Computed values

| formula | space group | system | theory | remark | result |
|---|---|---|---|---|---|
| HgCd3Se4 | Pm | V_Hg^{0} defect, 32-atom supercell, elemental reference states | r2SCAN+D4 | doubtful: it includes the strain energy of another functional's geometry | ΔEf 2.76 eV |
| Ga6VTi5(001) slab | Immm | thickness t = 5.8 Å | BEEF-vdW | - | electron work function 4.22 eV |
| B2 NiAl | Pm-3m | Ti substituting for Ni, 1 in 16 | r²SCAN | - | ΔE_sub 1.91 eV |
| VTi7Si8 | Pmmm | Mn_Ti defect (site 5 of 5), 1 out of 14 | r²SCAN | - | ΔE_sub 0.76 eV |
| Hf2ScSi2 | P4/mbm | As_Si defect, 1 out of 12 | SCAN+rVV10 | - | electronic DOS in a window of about ±0.4 eV centered on the Fermi energy 0.737 states/eV per atom |
| SnIn9Mg2 | P4/mmm | - | r²SCAN | - | electronic DOS in a window of about ±0.4 eV centered on the Fermi energy 0.410 states/eV per atom |
| FeC6Sn2N6 | P-3 | 2D form, 2L | r2SCAN+D3(BJ) | - | cleavage energy Ecl 0.39 J m-2 |
| TlLiSe2(110) slab | I-42d | thickness t = 4.2 Å | sX-LDA | - | theoretical minimum vertical band gap 2.170 eV |